Simulation summary

| compound | case | theory | shortest bond from adsorbate F to surface Hf [Å] | shortest bond from adsorbate B to surface O [Å] | shortest hydrogen bond (O-H···F, from the surface's H to the acceptor) [Å] | largest change in B-F bond length on adsorption [Å] |
|---|---|---|---|---|---|---|
| BF3 on the hydroxylated (001) facet of monoclinic-phase HfO2 bearing 7.6 bridging OH nm⁻² | 0.95 intact molecules per nm² | r²SCAN+rVV10 | 2.23 | 1.46 | 1.72 | 0.191 |